First-principles data

[r2SCAN meta-GGA] hexagonal La2O3 (P-3m1), Ge on La's site next to N on O's site, charge 0, at a 4-fold site of O, C1 but nearly Cs symmetry, local vibrational mode: the highest of 2 found about its light atoms, mainly a stretch of Ge-N (remark: its lab check passed, but had no case like this): harmonic ¹⁴N → ¹⁵N isotope shift for the defect N atom = -22.0 cm^-1
[r2SCAN meta-GGA] 4H-carborundum, C-on-Si antisite neighboring Ti incorporated on the Si sublattice, 4H polytype, charge -1, C1 symmetry, local vibrational mode: the 2nd highest of 5, mostly of atoms other than the defect's C, in a phonon gap (remark: its lab check passed, but had no case like this): harmonic vibrational frequency shift on substituting ¹³C for the defect's ¹²C = -1.4 cm^-1, harmonic isotope shift ν(¹³C) − ν(¹²C) for one C neighbor 1.66 Å from the defect's C = -10.0 cm^-1
[r2SCAN meta-GGA] wurtzite gallium mononitride, Mn incorporated on the Ga sublattice neighboring Si incorporated on the Ga sublattice, charge +1, Cs symmetry, local vibrational mode: the 8th highest of 8, in a phonon gap (remark: its lab check passed, but had no case like this): ²⁸Si→³⁰Si isotope shift of the harmonic frequency for the defect's Si atom = -4.8 cm^-1
[r2SCAN meta-GGA] zinc-blende indium monophosphide (F-43m, No. 216), Be incorporated on the In sublattice neighboring Si incorporated on the In sublattice, charge 0, Cs symmetry, local vibrational mode: the 2nd highest of 12 found about its light atoms (remark: further local modes may be missing; the cell may be too small): ²⁸Si→³⁰Si isotope shift of the harmonic frequency for the defect's Si atom = -0.7 cm^-1